{"formula": "electron-attachment-induced dissociation of gaseous PtCl into Cl⁻ and a neutral platinum atom", "xc": "PBE0-D3(BJ)//ωB97X-D3(BJ)", "remark": "not checked against measurements; a ground state's spin is unsure", "0 K thermochemical threshold energy [eV]": -0.18}